{"formula": "LiNbO3-type zinc metagermanate", "case": "under +3.6% shear between [1-100] and [11-20]", "xc": "r2SCAN", "lowest optical phonon at the zone centre (negative if imaginary) [cm⁻¹]": 125.7, "mean electronic relative permittivity": 4.297, "long-wavelength refractive index (mean over directions)": 2.073}